threefold-coordinated N in 6 nm HfO2 on 1.28 nm SiO2 was studied in VASP (HSE06 single points, Freysoldt), where its binding energy equals 0.000 eV, its log10 of the threshold drift in mV equals 0.720, its log10 of the gate leakage in A/cm² equals -6.28 and its log10 of the telegraph noise in µV equals 2.59.